Pb₄Cd₂TeSSe₄ (No. 5)
functional: HSE06
calculated smallest direct gap: 1.137 eV

Ca₂NCl (No. 166)
functional: HSE06@PBE
calculated smallest direct gap: 3.676 eV

C₂H₆Cl₂STe (No. 4)
functional: HSE06+D3
calculated smallest direct gap: 3.419 eV

BaPbSeTe (No. 160)
functional: GLLB-SC
calculated smallest direct gap: 2.946 eV

K₂TlInSb₂ (No. 8)
functional: TPSSh
calculated smallest direct gap: 0.708 eV

RuBi4Cl2 (I4/m)
functional: HSE06+D3
calculated smallest direct gap: 1.290 eV

RbVN2 (Fd-3m)
functional: r2SCAN
calculated smallest direct gap: 0.799 eV

C₃₂H₃₄N₂O₂S₂ (No. 2)
functional: HSE06+D3(BJ)
calculated smallest direct gap: 1.555 eV

C₁₀H₈N₂ (No. 14), uniaxial [001] strain of +3%
functional: HSE06+D3
calculated smallest direct gap: 4.221 eV

geikielite (MgTiO₃) (No. 148), -4.5% axial strain along [0001] at fixed cross-section
functional: HSE06
calculated smallest direct gap: 5.436 eV
energy relative to the unstrained cell: 20.34 meV/atom
uniaxial stress, positive in tension: -13.88 GPa
experiment: unstrained MgTiO3 (R-3): band gap = 3.7 eV (298 K)

Ag₂PtI₃Br (No. 38), using the K₂PtI₃Br cell parameters
functional: SCAN
calculated smallest direct gap: 0.889 eV

GaAlN₂ (No. 164)
functional: LDA
calculated smallest direct gap: 2.368 eV

Ba₄Au₂SbP (No. 10)
functional: HSE06
calculated smallest direct gap: 0.452 eV

CuSiAsS (No. 160)
functional: LAK
calculated smallest direct gap: 0.672 eV

Ba₂TiSnO₆ (No. 123), uniaxial [001] strain of +1.5%
functional: GW (G₀W₀@PBE)
calculated smallest direct gap: 3.397 eV

CsKTeF₆ (No. 149), +1.2% [0001]/[112̄0] shear strain
functional: DD-RSH-CAM
calculated smallest direct gap: 8.468 eV
median energy of the optical transitions: 15.83 eV